Simulation summary

- Nb-V compound NbV5 [Cmmm, no. 65], (001)-plane biaxial strain: -1%: r2SCAN density of electronic states g(E) within roughly 0.2 eV on either side of the Fermi level 1.617 states/eV per atom, E_strained − E_unstrained 2.365 meV atom⁻¹, half-trace of the in-plane stress tensor (compression negative) -2.637 GPa
- Pt-Ni-Al-Ru compound Pt4NiAl2Ru3 [Amm2, no. 38]: MACE-MPA-0 (machine-learned potential) bulk modulus K 230 GPa